Calculated properties

AlB2-type niobium diboride [P6/mmm, No. 191], +1% [0001] uniaxial strain; rev-vdW-DF2; N(E) within ~0.2 eV of E_F: 0.341 states/eV per atom; Fermi-surface average of v_F: 8.326 10⁵ m/s
CuSnO₃ (copper metastannate) [R3̄, No. 148]; PBE (remark: not the ground state); N(E) within ~0.2 eV of E_F: 0.870 states/eV per atom; maximum atom-resolved spin moment: 0.579 μ_B
GePbCSn [R3m, No. 160]; LDA; N(E) within ~0.2 eV of E_F: 0.429 states/eV per atom
CuNiAuZn [F-43m], on the lattice of PdNiAuZn; PBE; N(E) within ~0.2 eV of E_F: 0.468 states/eV per atom; Fermi-surface average of v_F: 7.228 10⁵ m/s; maximum atom-resolved spin moment: 0.000 μ_B
LaO [Fm-3m]; PBEsol; N(E) within ~0.2 eV of E_F: 0.488 states/eV per atom; Fermi-surface average of v_F: 7.187 10⁵ m/s; Hill-averaged shear modulus G_H: 68.17 GPa; Young's modulus E in the Hill approximation: 176.1 GPa; c11: 280.5 GPa; c12: 71.48 GPa
YTiGe [P4/nmm]; PBEsol; N(E) within ~0.2 eV of E_F: 1.062 states/eV per atom
FeNbS2Te2 [P-6m2]; rev-vdW-DF2; N(E) within ~0.2 eV of E_F: 1.096 states/eV per atom; spin polarisation near the Fermi level: -10.33 %; maximum atom-resolved spin moment: 1.576 μ_B
MoSbBr [P6̄m2, No. 187]; LDA; N(E) within ~0.2 eV of E_F: 1.107 states/eV per atom
Sn₂Cd₃Se₄Te [I4mm, No. 107], same cell size and shape as Sn₂Ge₃Se₄Te; PBE; N(E) within ~0.2 eV of E_F: 0.124 states/eV per atom
CoCu₂Al₂ [R3m, No. 160], +2% biaxial strain parallel to (0001), zero out-of-plane strain; PBE; N(E) within ~0.2 eV of E_F: 0.678 states/eV per atom; spin polarisation near the Fermi level: -35.94 %; maximum atom-resolved spin moment: 1.089 μ_B; E_strain: 8.041 meV per atom; ⟨σ_∥⟩ (tension positive): 4.792 GPa
AlAs (aluminium arsenide) [P6₃/mmc, No. 194], pressurized to 2 GPa; PBE; N(E) within ~0.2 eV of E_F: 0.220 states/eV per atom; Fermi-surface average of v_F: 5.959 10⁵ m/s
MgSc7 [P-6m2], +2.4% biaxial strain in the (0001) plane; PBEsol; N(E) within ~0.2 eV of E_F: 1.884 states/eV per atom